## Ag3NaBr3I (Cm)
HSE06 results
calculated energy band gap: 3.0 eV

## Ga2CO (I-42d)
PBEsol results
calculated energy band gap: 1.5 eV

## SnS2 (Pna2_1)
r2SCAN results
calculated energy band gap: 2.2 eV
expt.: SnS2 (berndtite, P-3m1): band gap 2.1 eV

## Zr4P2Se3S (Pm), uniaxially strained by -2.25% along [100], zero transverse strain
LDA results
calculated energy band gap: 0.0 eV

## Y6Sb3AsSe2 (C2)
PBEsol results
calculated energy band gap: 0.0 eV

## IrRuSrSi2 (I-4m2)
r2SCAN results
calculated energy band gap: 0.0 eV

## TaAgCs2Se4 (Fddd), uniaxially strained by +2% along [010], zero transverse strain
HSE06 results
calculated energy band gap: 3.0 eV

## SrTiPt (P4/nmm)
HSE12s results
calculated energy band gap: 0.0 eV

## Ti3MoCu2 (P-3m1)
rev-vdW-DF2 results
calculated energy band gap: 0.0 eV

## In5AuS4Se4 (P-42m), fixed AgIn5S4Se4 cell
r2SCAN results
calculated energy band gap: 0.4 eV

## B3N2As (P3m1), at 8 GPa
r2SCAN results
calculated energy band gap: 0.0 eV

## Ti2SnSe6 (P-3m1), on the lattice of Hf2SnSe6
r2SCAN+D3(BJ) results
calculated energy band gap: 0.3 eV

## In2Al2PSb2As (C2)
DD-RSH-CAM+SOC results
calculated energy band gap: 1.4 eV

## NiRuCa2Ge2 (P-4m2)
AM05 results
calculated energy band gap: 0.0 eV

## BaSiO3 (R-3m), -4.5% [1-100] uniaxial strain
HSE06 results
calculated energy band gap: 5.6 eV

## TiZn6O8 (Fm-3m), +0.75% [111] uniaxial strain
HSE06 results
calculated energy band gap: 3.3 eV

## Bi2Se3 (P-42_1c)
HSE06 results
calculated energy band gap: 1.4 eV
expt.: Bi2Se3 (tetradymite, R-3m): band gap 0.27 eV (298 K)

## AuAgIn (F-43m)
HSE06 results
calculated energy band gap: 0.0 eV

## AlGa2InP4 (P-4m2), under biaxial strain of +1% in the (001) plane, other dimensions fixed
PBEsol+D3(BJ) results
calculated energy band gap: 1.3 eV

## SnLi2MgTe4 (I-4), at 2 GPa
HSE06 results
calculated energy band gap: 1.9 eV

## ZnHfMg (I4mm)
HSE06 results
calculated energy band gap: 0.0 eV

## Ti3Si (Cmcm)
HSE06 results
calculated energy band gap: 0.0 eV

## S (P3_221)
mTASK results
calculated energy band gap: 3.4 eV
expt.: S (Fddd): band gap 2.65 eV (298 K)

## hexagonal BN, strained +4.5% in shear between [0001] and [1-100]
GW (G0W0 from HSE06) results
calculated energy band gap: 6.4 eV
expt.: unstrained BN (hexagonal, P63/mmc): band gap 6.5 eV (approximate)

## CuAuSc (Cmcm), fixed ScNiCu cell
LDA (VWN) results
calculated energy band gap: 0.0 eV

## InTi3C (Cmmm)
HSE06 results
calculated energy band gap: 0.0 eV

## In2HgCu2Se5 (Cm)
SCAN0 results
calculated energy band gap: 1.1 eV

## Ni2LuYSb2 (P-4m2), superlattice period 2 + 2
TPSSh results
calculated energy band gap: 0.4 eV

## ScCo4Zn (F-43m), +1.5% uniaxial strain along [111]
PBEsol+DMFT results
calculated energy band gap: 0.0 eV

## Mg4Te3O (P-43m)
r2SCAN0 results
calculated energy band gap: 1.8 eV

## Mo2SSeTe2 (R3m)
HSE06 results
calculated energy band gap: 0.8 eV

## Ga3BNSb3 (Amm2), on the lattice of Ga3BNAs3
LDA results
calculated energy band gap: 0.0 eV